Computed values

We ran r2SCAN+rVV10 on orthorhombic Al₄As₂Se₃ (space group Fdd2) and found that its formation energy from the elements is -0.82 eV atom⁻¹.
When BeB2C2 (space group Pm) is calculated with r2SCANh, the formation energy from the elements is -0.14 eV atom⁻¹.
We ran r2SCAN+rVV10 on tetragonal Er₂TiS₅ (space group I4/mmm) and found that its formation energy from the elements is -1.79 eV atom⁻¹.
When triclinic LiAl(CO₃)₂·10H₂O (space group P1̄) is calculated with r2SCAN+rVV10, the formation energy from the elements is -1.32 eV atom⁻¹.